First-principles data

r²SCAN on r²SCAN+rVV10 geometries predicts that intact adsorbed InMe3 on amorphous Al2O3 with a surface fluorine density of 7.2 nm⁻² (coverage 0.90 per nm²) (remark: one small patch, and a learned potential made the glass; the surface is metastable, as it has a lower form; at best metastable, as a reacted form is lower; a bond of the surface opens) has an adsorption-induced vacuum level shift ΔE_vac (relative to the surface without adsorbate) of -1.48 eV.
r²SCAN on r²SCAN+rVV10 geometries predicts that intact adsorbed trisilylamine on dried amorphous SiO2 surface with strained, exposed Si and a free OH density of 1.4 nm⁻² (coverage 0.69 per nm²) (remark: one small patch, and a learned potential made the glass; the surface is metastable, as it has a lower form; at best metastable, as a reacted form is lower) has an adsorption-induced vacuum level shift ΔE_vac (relative to the surface without adsorbate) of -0.71 eV.